Crystal	Case	Method	Remark	Reaction energy ΔE for V_O (charge 0) + ½Cl2 → filled site (charge +1) with EF at the conduction band minimum (negative if favourable) [eV]	Reaction energy ΔE for V_O (charge +2) + ½Cl2 → filled site (charge +1) with EF at the conduction band minimum (negative if favourable) [eV]
O-site Cl dopant in a-InGaZnO4	at an O site originally bonded to Ga at 1.86 Å, Zn at 1.97 Å, In at 2.21 Å	HSE06	a learned potential made the glass; not checked against measurements; one site in one model	-1.65	-1.82